Calculated properties

Ti at the (11-23)[1-100] symmetric tilt grain boundary in hcp Ru, one solute atom per 0.83 nm² by r2SCAN (remark: this method missed its lab check) => segregation energy from a substitutional site in bulk Ru (negative if bound) (most stable site) -0.82 eV